Computed values

| crystal | space group | method | average volume per atom [Å3/atom] |
|---|---|---|---|
| NiGeO2 | No. 1 | HSE06 | 13.0 |